| crystal | space group | theory | result |
|---|---|---|---|
| K₃Cr₁₁S₁₈ | C2/m | DFT (r2SCAN) | first moment of the normalized potassium partial phonon density of states 99 cm-1; first moment of the normalized chromium partial phonon density of states 230 cm-1; first moment of the normalized sulfur partial phonon density of states 265 cm-1 |
| AlB2-type MnB₂ | - | DFT (r2SCAN) | first moment of the normalized manganese partial phonon density of states 210 cm-1; first moment of the normalized boron partial phonon density of states 633 cm-1 |
| RbCrSe₂ | R3m | DFT (r2SCAN) | first moment of the normalized rubidium partial phonon density of states 84 cm-1; first moment of the normalized chromium partial phonon density of states 210 cm-1; first moment of the normalized selenium partial phonon density of states 143 cm-1 |
| SrRhTeO₆ | P3̄1c | DFT (r2SCAN) | first moment of the normalized strontium partial phonon density of states 126 cm-1; first moment of the normalized rhodium partial phonon density of states 266 cm-1; first moment of the normalized tellurium partial phonon density of states 242 cm-1; first moment of the normalized oxygen partial phonon density of states 454 cm-1 |
| Mn4OF6 | P42/nmc | r2SCAN+U | first moment of the normalized manganese partial phonon density of states 190 cm-1; first moment of the normalized oxygen partial phonon density of states 425 cm-1; first moment of the normalized fluorine partial phonon density of states 261 cm-1 |
| huntite-type TmAl₃(BO₃)₄ | - | DFT (r2SCAN) | first moment of the normalized thulium partial phonon density of states 119 cm-1; first moment of the normalized aluminum partial phonon density of states 425 cm-1; first moment of the normalized boron partial phonon density of states 920 cm-1; first moment of the normalized oxygen partial phonon density of states 556 cm-1 |
| ZrTa2N | P4/nmm | DFT (r2SCAN) | first moment of the normalized zirconium partial phonon density of states 185 cm-1; first moment of the normalized tantalum partial phonon density of states 134 cm-1; first moment of the normalized nitrogen partial phonon density of states 478 cm-1 |
| Ca7IrN6 | Ibam | DFT (r2SCAN) | first moment of the normalized calcium partial phonon density of states 215 cm-1; first moment of the normalized iridium partial phonon density of states 138 cm-1; first moment of the normalized nitrogen partial phonon density of states 396 cm-1 |
| Ca2MnWN4 | Pmn21 | DFT (r2SCAN) | first moment of the normalized calcium partial phonon density of states 225 cm-1; first moment of the normalized manganese partial phonon density of states 184 cm-1; first moment of the normalized tungsten partial phonon density of states 192 cm-1; first moment of the normalized nitrogen partial phonon density of states 502 cm-1 |
| Ag₂Te₂S | C2/m | r2SCAN+rVV10 | first moment of the normalized silver partial phonon density of states 78 cm-1; first moment of the normalized tellurium partial phonon density of states 94 cm-1; first moment of the normalized sulfur partial phonon density of states 217 cm-1 |
| MgGaF₅ | P2₁2₁2₁ | DFT (r2SCAN) | first moment of the normalized magnesium partial phonon density of states 335 cm-1; first moment of the normalized gallium partial phonon density of states 252 cm-1; first moment of the normalized fluorine partial phonon density of states 325 cm-1 |
| MgCo2S4 | Fd-3m | DFT (r2SCAN) | first moment of the normalized magnesium partial phonon density of states 278 cm-1; first moment of the normalized cobalt partial phonon density of states 255 cm-1; first moment of the normalized sulfur partial phonon density of states 290 cm-1 |
| SrCaZnSb₂ | Cmc2₁ | r2SCAN+rVV10 | first moment of the normalized strontium partial phonon density of states 97 cm-1; first moment of the normalized calcium partial phonon density of states 178 cm-1; first moment of the normalized zinc partial phonon density of states 121 cm-1; first moment of the normalized antimony partial phonon density of states 108 cm-1 |
| Ni₅SnO₄(BO₃)₂ | Pnma | r2SCAN+U | first moment of the normalized nickel partial phonon density of states 226 cm-1; first moment of the normalized tin partial phonon density of states 215 cm-1; first moment of the normalized boron partial phonon density of states 889 cm-1; first moment of the normalized oxygen partial phonon density of states 498 cm-1 |
| Ba₄ZrN₄ | P1̄ | DFT (r2SCAN) | first moment of the normalized barium partial phonon density of states 91 cm-1; first moment of the normalized zirconium partial phonon density of states 225 cm-1; first moment of the normalized nitrogen partial phonon density of states 333 cm-1 |
| Zn₂NI | Pnma | DFT (r2SCAN) | first moment of the normalized zinc partial phonon density of states 150 cm-1; first moment of the normalized nitrogen partial phonon density of states 571 cm-1; first moment of the normalized iodine partial phonon density of states 76 cm-1 |
| GdNHBr | P6₃mc | r2SCAN+rVV10 | first moment of the normalized gadolinium partial phonon density of states 119 cm-1; first moment of the normalized nitrogen partial phonon density of states 470 cm-1; first moment of the normalized hydrogen partial phonon density of states 1483 cm-1; first moment of the normalized bromine partial phonon density of states 109 cm-1 |
| Ca2Pd2Ag | Immm | DFT (r2SCAN) | first moment of the normalized calcium partial phonon density of states 154 cm-1; first moment of the normalized palladium partial phonon density of states 106 cm-1; first moment of the normalized silver partial phonon density of states 102 cm-1 |
| EuSnTeO₆ | P312 | DFT (r2SCAN) | first moment of the normalized europium partial phonon density of states 98 cm-1; first moment of the normalized tin partial phonon density of states 205 cm-1; first moment of the normalized tellurium partial phonon density of states 243 cm-1; first moment of the normalized oxygen partial phonon density of states 420 cm-1 |
| K₅Te₃ | I4/m | r2SCAN+rVV10 | first moment of the normalized potassium partial phonon density of states 104 cm-1; first moment of the normalized tellurium partial phonon density of states 71 cm-1 |
| CuMg₂V₂O₈ | P2₁/c | DFT (r2SCAN) | first moment of the normalized copper partial phonon density of states 201 cm-1; first moment of the normalized magnesium partial phonon density of states 310 cm-1; first moment of the normalized vanadium partial phonon density of states 412 cm-1; first moment of the normalized oxygen partial phonon density of states 453 cm-1 |
| YbI2 | P-3m1 | r2SCAN+rVV10 | first moment of the normalized ytterbium partial phonon density of states 77 cm-1; first moment of the normalized iodine partial phonon density of states 80 cm-1 |
| NaSr3Gd(PO4)3F | P-3 | DFT (r2SCAN) | first moment of the normalized sodium partial phonon density of states 169 cm-1; first moment of the normalized strontium partial phonon density of states 140 cm-1; first moment of the normalized gadolinium partial phonon density of states 134 cm-1; first moment of the normalized phosphorus partial phonon density of states 646 cm-1; first moment of the normalized oxygen partial phonon density of states 490 cm-1; first moment of the normalized fluorine partial phonon density of states 240 cm-1 |
| Ti2Fe3Sb2 | R3m | DFT (r2SCAN) | mean vibrational frequency 202 cm-1; Debye temperature from the first moment of the phonon density of states 388 K; largest phonon band gap 0 cm-1; phonon zero-point energy E_ZP 37.6 meV per atom; specific heat capacity at constant volume c_V (T = 298 K) 0.317 J/g·K |